compound; case; functional; remark; O 1s core-level binding energy (CLBE, from the surface's pre-adsorption vacuum level, aligned to one measured peak) [eV]; ΔBE(O 1s) vs. the substrate peak [eV]
SiO₂(101) (α-cristobalite, single SiOH: 4.9 nm⁻²); "O atom (in C4H13N2OSn; bonded to H and Sn; accepting an H bond from O, donating an H bond to O) of the adsorbed product of the step O-Sn(NMe2)3* + H2O → O-Sn(NMe2)2(OH)* + HNMe2 (earlier: Sn(NMe2)4 binds at O-H and loses NMe2 as HNMe2), coverage 0.61 per nm²"; PBEsol ΔSCF on r²SCAN+rVV10 geometries; "its lab check passed, but had no case like this; the product may have lower forms"; 537.72; -0.22